Q: What does DFT (PBEsol) give for Pb2TeSeO6 (Pm) (remark: doubtful)?
A: The electron effective mass is 0.57 electron masses.

Task: estimate the DFT (PBE) result for AlTaO4 (aluminum tantalate) (C2/m) (-1% axial strain in the [010] direction) (remark: doubtful).
Answer: electron effective mass 1.31 electron masses

Q: What does DFT (PBE) give for InScN2 (P3m1) (+2% axial strain in the [1-100] direction)?
A: The electron effective mass is 0.20 electron masses.

Q: What does DFT (PBEsol) give for wurtzite AlN (P63mc) (-1.6% uniaxial strain along [11-20])?
A: The electron effective mass is 0.30 electron masses.

Q: What does r²SCAN+D3(BJ) give for ZrTiS3Se (P3m1) (remark: doubtful: the gap is so narrow that the bands may be inverted)?
A: The electron effective mass is 0.69 electron masses.

Q: What does DFT (PBEsol) give for Ga3AlN4 (P3m1) (+1% biaxial strain in the (10-10) plane, other dimensions held)?
A: The electron effective mass is 0.19 electron masses.

Task: estimate the PW91 result for BiF3 (bismuth trifluoride) (Pm-3m).
Answer: electron effective mass 0.44 electron masses

Task: estimate the r2SCAN meta-GGA result for CdSiMoO6 (P312).
Answer: electron effective mass 1.22 electron masses

Q: What does PBE+U give for Li2VNbO6 (R-3) (remark: doubtful)?
A: The electron effective mass is 0.60 electron masses.

Task: estimate the DFT (PBEsol) result for Ba2SrTi3O9 (Cmmm).
Answer: electron effective mass 0.55 electron masses

Q: What does PBEsol+U give for NaMnO2 (sodium manganese dioxide) (P-1)?
A: The electron effective mass is 1.48 electron masses.

Task: estimate the DFT (PBE) result for Ca3PH3 (Pm-3m) (in the Ca3PF3 lattice).
Answer: electron effective mass 0.67 electron masses

Task: estimate the DFT (PBEsol) result for Sr2ScNbO6 (Amm2).
Answer: electron effective mass 1.20 electron masses

Q: What does DFT (PBEsol) give for NaLiTa2O6 (R3) (uniaxially strained by +3% along [1-100], zero transverse strain)?
A: The electron effective mass is 0.68 electron masses.

Q: What does DFT (PBE) give for LaBiGa2O6 (R3)?
A: The electron effective mass is 0.67 electron masses.

Task: estimate the DFT (PBEsol) result for CsInMo2O8 (P-3m1) (remark: doubtful).
Answer: electron effective mass 2.96 electron masses

Q: What does PBEsol+D3(BJ) give for Mg2SSe (R-3m) (-2.4% biaxial strain in the (11-20) plane)?
A: The electron effective mass is 0.31 electron masses.

Q: What does DFT (PBE) give for α-quartz germania (ε_biax = +2% in the (10-10) plane)?
A: The electron effective mass is 0.43 electron masses.

Task: estimate the DFT (PBE) result for GeSi9 (I-4m2) (remark: doubtful).
Answer: electron effective mass 0.27 electron masses

Q: What does PBEsol+D3(BJ) give for GeSi2O6 (C222) (ε_biax = +1.6% in the (010) plane)?
A: The electron effective mass is 0.58 electron masses.

Q: What does GLLB-SC give for α-NaS (P-62m) (-2% biaxial strain in the (0001) plane)?
A: The electron effective mass is 0.43 electron masses.

Task: estimate the DFT (PBE) result for MgZn5O6 (R3).
Answer: electron effective mass 0.19 electron masses

Q: What does WC give for MgZn3O4 (P3m1) (-1.6% axial strain in the [1-100] direction)?
A: The electron effective mass is 0.21 electron masses.

Task: estimate the PBE+D3(BJ) result for W3MoSe8 (Imm2) (-2.25% biaxial strain in the (010) plane) (remark: doubtful).
Answer: electron effective mass 0.41 electron masses

Q: What does DFT (PBEsol) give for a sheet of Sn2S3Se (remark: doubtful)?
A: The electron effective mass is 0.35 electron masses.

Q: What does DFT (PBE) give for BaAg2S2 (P-3m1)?
A: The electron effective mass is 0.16 electron masses.

Q: What does DFT (PBE) give for Zn4SSe2Te (Pmm2) (-2% uniaxial strain along [100])?
A: The electron effective mass is 0.11 electron masses.

Experimentally, unstrained SiC (alpha, wurtzite, P63mc) has an electron mass of 0.6 m_e (300 K).
Q: What does r2SCAN meta-GGA give for 51R-silicon carbide (uniaxially strained by +1.5% along [0001], zero transverse strain)?
A: The electron effective mass is 0.48 electron masses.

In the lab, InGaZnO4 (amorphous) shows an electron mass of 0.34 m_e.
Task: estimate the r2SCAN meta-GGA result for InGaZnO4 (R3m).
Answer: electron effective mass 0.21 electron masses

Q: What does DFT-LDA give for HfTi3O8 (C222) (+0.75% axial strain in the [100] direction)?
A: The electron effective mass is 0.60 electron masses.

Q: What does DFT-LDA give for TiSn2S6 (P-3m1) (+2.4% biaxial strain in the (0001) plane) (remark: doubtful: the gap is so narrow that the bands may be inverted)?
A: The electron effective mass is 0.39 electron masses.

Task: estimate the DFT (PBEsol) result for Ga5C3N (P63mc) (remark: doubtful).
Answer: electron effective mass 0.14 electron masses